DFT results

Formula, Space group, Case, Functional, Remark, Lowest eigenvalue of the saddle-point elastic dipole tensor relative to the orientation-averaged ground state (positive for lattice expansion) [eV], Intermediate principal value of the saddle-point elastic dipole tensor relative to the orientation-averaged ground state (positive = expansive) [eV], "Maximum eigenvalue of the elastic dipole difference P_saddle − ⟨Pgs⟩, with ⟨ ⟩ the average over orientations (positive = expansive) [eV]"
3C-silicon carbide, -, "Co_i migration, path: the lowest for long-range travel, charge 0", HSE06, not checked against measurements, -4.2, 11.5, 11.7
ferroelectric orthorhombic hafnium dioxide, -, "F_i migration, path: the lowest for long-range travel along one line, charge -1", r2SCAN, not checked against measurements, -8.9, -0.9, 10.6
BN, F-43m, "Ru migration by the interstitial mechanism, path: the lowest for long-range travel, charge +2", PBEsol, not checked against measurements, -12.3, -3.8, 4.8
Al, Fm-3m, "W migration by the vacancy mechanism, path: the lowest for long-range travel, on Al's site, paired with a vacancy of Al", r2SCAN, the same calculation in PBEsol missed its lab check, -5.2, 0.8, 7.3
bcc Fe, Im-3m, "Fe migration by the vacancy mechanism, path: a nearest-neighbour hop", PBEsol, the same calculation in RPBE missed its lab check, -3.5, 1.6, 1.6
tungsten, "Im-3m, cubic", "vacancy-assisted diffusion of substitutional Sn on W sites, path: the lowest for long-range travel", r2SCAN, the same calculation in PBEsol missed its lab check, -3.4, 2.1, 6.9
β-silicon nitride, -, "Zr_i migration, path: the lowest for long-range travel along one line, charge +2", r2SCAN, the supercell may bias an open shell's anisotropy; not checked against measurements, -4.6, -2.6, 5.3
monoclinic ZrO2, P21/c, "K migration by the interstitial mechanism, path: the lowest for long-range travel along one line, charge +1", PBEsol, a rival form or path lies close; not checked against measurements, -1.8, 13.9, 16.0
cubic tantalum monocarbide, -, "O_i migration, path: the lowest for long-range travel", RPBE, not checked against measurements, -2.8, -0.7, -0.7
fluorite-type cobalt disilicide, -, "vacancy-assisted diffusion of substitutional In on Co sites, path: the lowest for long-range travel", PBEsol, not checked against measurements, 1.8, 6.0, 11.0
HZO, "Pc, monoclinic", "Zn_i migration, an ordered alloy, path: the lowest for long-range travel along one line, charge +2", PBEsol, a rival form or path lies close; not checked against measurements, -7.8, 4.6, 8.3
cubic yttrium(III) oxide, "Ia-3, cubic", "vacancy-assisted diffusion of substitutional Ge on Y sites, path: the lowest for long-range travel, charge -2", HSE06, a rival form or path lies close; not checked against measurements, -9.6, -0.6, 5.5
zinc-blende GaP, F-43m, "Al migration by the interstitial mechanism, path: the lowest for long-range travel, charge +3", PBEsol, not checked against measurements, -0.9, 1.5, 1.5
wurtzite gallium(III) nitride, "P63mc, hexagonal", "W_i migration, path: the lowest for long-range travel within one plane, charge +3", HSE06, the supercell may bias an open shell's anisotropy; not checked against measurements, -6.0, 2.4, 9.6
diamond-cubic germanium, -, "Br_i migration, path: the lowest for long-range travel, charge +1", r2SCAN, this method missed its lab check, -3.2, 0.4, 9.2
MnP-type NiSi, Pnma, "Co migration by the vacancy mechanism, path: the lowest for long-range travel along one line, on Ni's site, paired with a vacancy of Ni", RPBE, a rival form or path lies close; not checked against measurements, -2.4, 0.6, 9.5
fcc iridium, "Fm-3m, cubic", "vacancy-assisted diffusion of substitutional Cr on Ir sites, path: the lowest for long-range travel", PBEsol, a rival form or path lies close; this method missed its lab check, 0.3, 4.9, 16.6
CuAu-I ordered InGaAs2, "P-4m2, tetragonal", "vacancy-assisted diffusion of substitutional N on As sites, an ordered alloy, path: the lowest for long-range travel along one line, charge +1", r2SCAN, a rival form or path lies close; not checked against measurements, -8.8, 9.3, 10.9
bcc molybdenum, -, "vacancy-assisted diffusion of substitutional Zn on Mo sites, path: the lowest for long-range travel", r2SCAN, the same calculation in PBEsol missed its lab check, -3.3, 2.4, 3.2
C, Fd-3m, "W migration by the interstitial mechanism, path: the lowest for long-range travel, charge 0", r2SCAN, a rival form or path lies close; this method missed its lab check, -30.9, 28.2, 29.0
hcp ruthenium metal, -, "vacancy-assisted diffusion of substitutional Zr on Ru sites, path: the lowest for long-range travel", r2SCAN, a rival form or path lies close; the same calculation in PBEsol missed its lab check, 0.6, 7.0, 11.6
bixbyite indium sesquioxide, "Ia-3, cubic", "vacancy-assisted diffusion of substitutional Hf on In sites, path: the lowest for long-range travel, charge -2", r2SCAN, not checked against measurements, -12.5, 1.1, 4.8
wurtzite aluminum nitride, "P63mc, hexagonal", "vacancy-assisted diffusion of substitutional As on N sites, path: the lowest for long-range travel within one plane, charge +1", DD-r2SCAN, a rival form or path lies close; not checked against measurements, -2.0, 2.1, 19.7
rutile GeO2, P42/mnm, "N migration by the interstitial mechanism, path: the lowest for long-range travel, charge -1", PBEsol, not checked against measurements, -9.8, -5.8, 10.1
α-quartz SiO2, P3221, "Fe migration by the interstitial mechanism, path: the lowest for long-range travel along one line, charge +2", r2SCAN, the supercell may bias an open shell's anisotropy; not checked against measurements, -2.2, 0.9, 1.9
wurtzite BeO, P63mc, "Cu migration by the vacancy mechanism, path: the lowest for long-range travel within one plane, on Be's site, paired with a vacancy of Be, charge -2", HSE06, a rival form or path lies close; the supercell may bias an open shell's anisotropy; not checked against measurements, -4.9, -3.2, 8.7
fcc elemental silver, -, "vacancy-assisted diffusion of substitutional Ti on Ag sites, path: the lowest for long-range travel", r2SCAN, a rival form or path lies close; a doubtful electronic state; the same calculation in PBEsol missed its lab check, -1.4, 1.4, 4.8
hafnon (hafnium orthosilicate), -, "Sn_i migration, path: the lowest for long-range travel along one line, charge +4", r2SCAN, a rival form or path lies close; not checked against measurements, -11.9, -1.0, 12.3
zinc-blende aluminum arsenide, "F-43m, cubic", "F_i migration, path: the lowest for long-range travel, charge -1", r2SCAN, not checked against measurements, -3.7, -3.4, 9.7
rhombohedral lanthanum aluminum oxide, "R-3c, rhombohedral", "Cu_i migration, path: the lowest for long-range travel, charge +2", PBEsol, "rough, as the host's stress is far from linear; the supercell may bias an open shell's anisotropy; depends on the cell's size; not checked against measurements", -9.8, -6.3, 29.8
diamond cubic Si, Fd-3m, "Mo migration by the interstitial mechanism, path: the lowest for long-range travel, charge 0", r2SCAN, a change of spin could lower the barrier; this method missed its lab check, 6.1, 9.4, 11.8
rock-salt magnesia, -, "vacancy-assisted diffusion of substitutional C on O sites, path: the lowest for long-range travel, charge 0", r2SCAN, a change of spin could lower the barrier; the supercell may bias an open shell's anisotropy; not checked against measurements, 4.4, 5.4, 17.8